{"compound": "copper", "space_group": "Fm3̄m", "system": "pair of substitutional Si and S atoms on the Cu sublattice, 108-site supercell, 3.09 Å apart, on lattice sites 2.53 Å apart, sharing no host neighbours", "method": "r²SCAN", "shortest S-Cu interatomic distance [Å]": 2.27, "S off-site displacement [Å]": 0.39}